DFT results

[PET-OMAD-S+D3(BJ) (machine-learned potential)] zinc blende boron monophosphide (No. 216): Vickers hardness (empirical estimate) = 20.66 GPa, longitudinal speed of sound in a polycrystal = 10.64 km/s, transverse speed of sound in a polycrystal = 6.669 km/s, elastic Debye temperature = 975.0 K; vs observed: Knoop hardness 3200 kgf/mm² (sphalerite), Debye temperature 985 K